Calculated properties

GaTlSeTe (space group C2) by DFT (PBE) => mean distance from the Tl site to its first shell of neighbours 3.572 Å
Tl2Cu2Cl3Br3 (space group Cm) by DFT (PBEsol) => mean distance from the Tl site to its first shell of neighbours 3.657 Å